Calculated properties

Crystal  Space group  Case  Theory  Remark  Distance from the F atom to its nearest neighbour, Sc (charge +3) [Å]  Distance from the F atom to its nearest neighbour, Sc (charge +2) [Å]  Distance from the F atom to its nearest neighbour, Sc (charge +1) [Å]
cubic Sc2O3  Ia-3  interstitial F  DD-RSH-CAM  the guest may have taken a host atom's site  2.12  2.20  2.20